Calculated properties

Task: estimate the PBEsol result for Cl substituting for S in V5S4 [I4/m] (1 in 12).
Answer: mean density of states in a window of roughly ±0.4 eV centred on EF 0.632 states/eV per atom

Q: What does MACE-MPA-0 (machine-learned potential) give for Co2MnTa [Fm-3m, cubic]?
A: The lowest optical phonon frequency at Γ (imaginary shown as negative) is 171.4 1/cm.

Q: What does PET-OMAD-S (machine-learned potential) give for the point defect S_Se (site 1 of 3) in Cd5HgSe3Te3 [P3m1, trigonal] (1 out of 9)?
A: The substitution energy E_sub is -0.02 eV.

Task: estimate the HSE06 result for a sheet of WReS4.
Answer: valence band maximum below the vacuum level 6.18 eV

Q: What does PBEsol give for a (110) film of C2Ce (~10 Å thick, outermost Ce replaced by Ca)?
A: The total magnetic moment per atom is 0.06 Bohr magnetons per atom.

Task: estimate the r2SCAN+D3(BJ)-ATM result for the point defect Ga_Al in AlCaCu2S4 [I-42m, tetragonal] (1 out of 4).
Answer: mean density of states in a window of roughly ±0.4 eV centred on EF 0.340 states/eV per atom

Task: estimate the HSE06 result for Ag3AuIn8 [P422, tetragonal].
Answer: bulk elastic modulus 58 GPa

Task: estimate the PET-OMat-S+D3(BJ) (machine-learned potential) result for As2CsNaPt [Cmcm, orthorhombic] (remark: doubtful: it relaxed to a cell whose proportions differ from the given one's by over 8%).
Answer: V/N 25.7 Å^3/atom

Q: What does HSE06 give for a neutral Li-on-Ni antisite in Li3SbNi2O6 [C2/m] (36-atom cell, from the pure elements) (remark: doubtful: it includes the strain energy of another functional's geometry)?
A: The defect formation enthalpy ΔHf is 0.30 eV.

Q: What does HSE06 give for AlP3Si [Pnma, orthorhombic]?
A: The calculated direct band gap is 1.910 eV.

Q: What does SG4 give for Ag5AuZn6 [C2/m, monoclinic]?
A: The mean density of states in a window of roughly ±0.4 eV centred on EF is 0.243 states/eV per atom.

Q: What does HSE06 give for Nb substituting for V (6-fold site) in V7Ni6 [R-3m] (1 in 28)?
A: The mean density of states in a window of roughly ±0.4 eV centred on EF is 0.832 states/eV per atom.

Task: estimate the r2SCAN+rVV10 result for the point defect Au_Hg in CHgN2 [P21/c, monoclinic] (1 out of 8).
Answer: total spin moment ms of the cell 0.999 μ_B and largest atomic spin magnetic moment 0.167 μ_B

Task: estimate the PET-OMAD-S (machine-learned potential) result for RhTa [P4/mmm, tetragonal].
Answer: heat of formation -0.48 eV per atom

Task: estimate the r2SCAN result for Sc substituting for Y in hcp Y [P63/mmc] (1 in 36).
Answer: mean density of states in a window of roughly ±0.4 eV centred on EF 1.620 states/eV per atom

Task: estimate the vdW-DF-cx result for the (100) facet of Au4Cu [I4/m, tetragonal] (12.8 Å thin film).
Answer: work function 4.97 eV

Task: estimate the DD-r2SCANH result for ordered CuIn0.5Al0.5O2 [Pmma, orthorhombic].
Answer: calculated largest energy gap near the Fermi level 2.913 eV and calculated highest occupied to lowest unoccupied eigenvalue gap 2.913 eV

Task: estimate the r2SCAN+rVV10 result for the (010) facet of BaCd2Cs2O4 [C2/m, monoclinic] (7.9 Å thin film).
Answer: valence band maximum below the vacuum level 3.63 eV

Q: What does AM05 give for the (010) facet of AgAu2Ca2In3Y [Amm2, orthorhombic] (13.5 Å thin film) (remark: doubtful)?
A: The mean density of states in a window of roughly ±0.2 eV centred on EF is 0.624 states/eV per atom.

Task: estimate the WC result for Cu9LiNi2 [P-3m1, trigonal].
Answer: heat of formation -0.01 eV per atom

Q: What does r2SCAN give for the neutral point defect v_Mo (site 2 of 4) in Mo15Nb [Pm-3m, cubic] (supercell size: 32 atoms)?
A: The mean density of states in a window of roughly ±0.4 eV centred on EF is 0.580 states/eV per atom.

Task: estimate the HSE06 result for Ag5Ti2 [I4/mmm, tetragonal].
Answer: mean density of states in a window of roughly ±0.2 eV centred on EF 0.270 states/eV per atom

Q: What does vdW-DF2 give for Ce2Fe3Ge9La [Fmm2, orthorhombic] (remark: doubtful: it includes the strain energy of another functional's geometry)?
A: The heat of formation is -0.27 eV per atom.

Task: estimate the r2SCAN result for a substitutional vanadium impurity at the Cu site (site 1 of 2) in BaCu3O4 [Cmmm, orthorhombic] (1 out of 12) (remark: doubtful).
Answer: substitution energy E_sub -2.33 eV

Task: estimate the rVV10 result for SSeTi [Cmc21, orthorhombic].
Answer: bulk elastic modulus 39 GPa

Q: What does BEEF-vdW give for Cs2LaLuS4 [P-3m1, trigonal]?
A: The calculated largest energy gap near the Fermi level is 2.424 eV and the calculated highest occupied to lowest unoccupied eigenvalue gap is 2.424 eV.

Q: What does HSE06 give for the neutral point defect In_Au in AuBa2InO4 [P4/mmm, tetragonal] (pure-element reservoirs, 32-atom supercell) (remark: doubtful: it includes the strain energy of another functional's geometry)?
A: The defect formation enthalpy ΔHf is 1.04 eV.

Task: estimate the HSE06 result for a sheet of MoSeTe [Imm2] (1 layer).
Answer: E_vac − E_CBM 3.77 eV

Q: What does HSE06 give for Be3HgS3Te [R3m, rhombohedral]?
A: The heat of formation is -0.67 eV per atom.

Task: estimate the HSE06 result for a neutral As-on-Zn antisite in La2CdZnAs2O2 [P-4m2] (32-atom cell).
Answer: calculated largest energy gap near the Fermi level 0.443 eV, total spin moment ms of the cell 1 μ_B and largest atomic spin magnetic moment 0.317 μ_B

Task: estimate the PBEsol result for the (010) facet of La3Ni4Si2 [C2/m, monoclinic] (6.0 Å thin film).
Answer: surface energy γ 1.50 J m⁻²

Q: What does r2SCAN give for the (110) surface of TiCoNiGa [F-43m] (8.2 Å film)?
A: The calculated band-gap energy is 0.00 eV.